{"compound": "CuAlTeSe", "space_group": "I2₁2₁2₁, no. 24", "method": "r2SCAN+rVV10", "shear modulus G [GPa]": 29, "Young modulus [GPa]": 74.7}
{"compound": "Ba₂ZnO₃", "space_group": "C2/c, no. 15", "method": "r2SCAN", "shear modulus G [GPa]": 37, "Young modulus [GPa]": 96}
{"compound": "dihafnium nitride", "space_group": "Pnnm, no. 58", "method": "r2SCAN", "shear modulus G [GPa]": 119, "Young modulus [GPa]": 298}
{"compound": "A15 V3Sb", "space_group": "Pm-3n", "method": "r2SCAN", "shear modulus G [GPa]": 86, "Young modulus [GPa]": 225}
{"compound": "Sr(SH)I", "space_group": "P63mc", "method": "r2SCAN+rVV10", "shear modulus G [GPa]": 8, "Young modulus [GPa]": 22}
{"compound": "Pd3Ge", "space_group": "I4/mcm", "method": "r2SCAN", "shear modulus G [GPa]": 48, "Young modulus [GPa]": 130}
{"compound": "Pm₃Nb₂N₆", "space_group": "I4/mmm, no. 139", "method": "r2SCAN", "shear modulus G [GPa]": 85, "Young modulus [GPa]": 221}
{"compound": "Zr2TiN2", "space_group": "R-3m", "method": "r2SCAN", "shear modulus G [GPa]": 86, "Young modulus [GPa]": 224}
{"compound": "defect chalcopyrite zinc gallium sulfide", "method": "r2SCAN", "shear modulus G [GPa]": 32, "Young modulus [GPa]": 79.4}
{"compound": "Ti₄GaC₂", "space_group": "Cmcm, no. 63", "method": "r2SCAN", "shear modulus G [GPa]": 121, "Young modulus [GPa]": 295}
{"compound": "As4S4", "space_group": "C2/c", "method": "r2SCAN+D4", "shear modulus G [GPa]": 5, "Young modulus [GPa]": 14}
{"compound": "schreibersite (triiron phosphide)", "method": "r2SCAN", "shear modulus G [GPa]": 74, "Young modulus [GPa]": 194}
{"compound": "PdRhO₂", "space_group": "R3̄m, no. 166", "method": "r2SCAN", "shear modulus G [GPa]": 59, "Young modulus [GPa]": 162}
{"compound": "CuAl₃As₂Se₂", "space_group": "P4̄m2, no. 115", "method": "r2SCAN", "shear modulus G [GPa]": 37, "Young modulus [GPa]": 95}
{"compound": "tin niobate", "space_group": "C2/c, no. 15", "method": "r2SCAN", "shear modulus G [GPa]": 59, "Young modulus [GPa]": 150}
{"compound": "anilite Cu₇S₄", "method": "r2SCAN+rVV10", "shear modulus G [GPa]": 18, "Young modulus [GPa]": 51}
{"compound": "HfZr₃O₈", "space_group": "I4̄2m, no. 121", "method": "r2SCAN", "shear modulus G [GPa]": 67, "Young modulus [GPa]": 180}
{"compound": "ilmenite-type MnSnO3", "space_group": "R-3", "method": "r2SCAN", "shear modulus G [GPa]": 54, "Young modulus [GPa]": 145}
{"compound": "Mg2Rh5BeB2", "space_group": "P4/mbm", "method": "r2SCAN", "shear modulus G [GPa]": 97, "Young modulus [GPa]": 250}
{"compound": "trirutile-type nickel tantalate", "method": "r2SCAN", "shear modulus G [GPa]": 95, "Young modulus [GPa]": 247}
{"compound": "TiRuO₄", "space_group": "Cmmm, no. 65", "method": "r2SCAN", "shear modulus G [GPa]": 110, "Young modulus [GPa]": 288}
{"compound": "Rh₃In₂Sn₂", "space_group": "C2/m, no. 12", "method": "r2SCAN", "shear modulus G [GPa]": 33, "Young modulus [GPa]": 88.8}
{"compound": "SnV2O7", "space_group": "Pa-3", "method": "r2SCAN", "shear modulus G [GPa]": 32, "Young modulus [GPa]": 83}
{"compound": "GaAlAsP", "space_group": "R3m, no. 160", "method": "r2SCAN", "shear modulus G [GPa]": 50, "Young modulus [GPa]": 124}